| Crystal | Symmetry | Case | Method | Remark | Result |
|---|---|---|---|---|---|
| formation of acac_ads and H_ads from Hacac_ads on the Mo(110) slab | - | Hacac: acetylacetone (enol), acac: acetylacetonate | rev-vdW-DF2 | not checked against measurements | reaction energy for separately adsorbed reactants and products -1.23 eV |
| the transition state of the gas-phase reaction Al(CH3CH(CH3)O)(CH3)2 + SiH(NH2)3 → AlH(CH3)2 + Si(NH2)3(OCH(CH3)2) | - | singlet path; second reactant: a molecular model of a hydride on nitride; surface modeled: silicon nitride | ωB97X-D3(BJ) | - | Al-O distance (breaking bond) 1.85 angstrom; Al–O Mayer BO (bond being broken) 0.60; Si-H distance (breaking bond) 1.87 angstrom; Si–H Mayer BO (bond being broken) 0.36; Al···H separation in the nascent bond 1.66 angstrom; Mayer bond order of the incipient Al···H bond 0.58 |
| diamond (C) | - | V(C)–Ge(C) pair, net spin 1 μB at charge -1 and 0 μB at charge -2 | DD-r2SCAN | such values missed their lab check | full width at half maximum of the emission band at 0 K for electron capture at charge -1 0.18 eV; emission FWHM at 0 K for hole capture in charge state -2 0.18 eV |
| gas-phase ion-pair formation e⁻ + PCl2(NHtBu) → PCl2⁻ + NHtBu⁺ (rearranged) + e⁻ | - | - | r2SCAN-D4//ωB97X-D3(BJ) | not checked against measurements | minimum energy thermochemically required for the reaction at 0 K 6.65 eV |
| the gas-phase ion-pair formation e⁻ + GeF4(NMe3) → GeF3(NMe3)⁺ + F⁻ + e⁻ | - | - | PBE0-D3(BJ)//ωB97X-D3(BJ) | not checked against measurements | minimum energy thermochemically required for the reaction at 0 K 8.21 eV |
| H-covered Si(001)-2×1, strained by −1.5% in its plane | - | reaction Si2H6(g) + H* → SiH3* + SiH4(g) (exchange with a surface group; the molecule's Si atom gives one of its own H atoms to the leaving group, and takes the surface's) at a surface Si atom, 2.29 nm² cell | HSE06-D3(BJ)//r2SCAN+rVV10 | not checked against measurements | ΔE_ads before reaction (negative if bound) -0.51 eV; net reaction energy including product desorption, from separated reactants to separated products -0.39 eV; E(adsorbed products) − E(separated reactants), before desorption -0.60 eV; desorption energy of the volatile product 0.21 eV |
| the gas-phase ion-pair formation e⁻ + Ta(CF3)F4 → Ta(CF3)F3⁺ (rearranged) + F⁻ + e⁻ | - | - | B2GP-PLYP-D3(BJ)//ωB97X-D3(BJ) | not checked against measurements | minimum energy thermochemically required for the reaction at 0 K 9.23 eV |
| 4H-SiC | P63mc | Cu(i) defect, in the growth that favours it most, with chemical potentials relative to the elements of 0 eV for Cu | r2SCAN with HSE06 band edges + a hydrogenic model with r2SCAN's band mass | a lower state may be missing; not checked against measurements | ΔEf(q = 0) with the Fermi energy at the VBM 6.30 eV |